We ran HSE06 on r²SCAN geometries on a Zn atom (bonded to 4 O at 1.91 to 2.02 Å) in amorphous InGaZnO4 (cooled at 3 K/ps) (defect-free, quenched sample 2) (remark: such values missed their lab check; a learned potential made the glass) and found that its C_Q(⁶⁷Zn) is -20.5 MHz.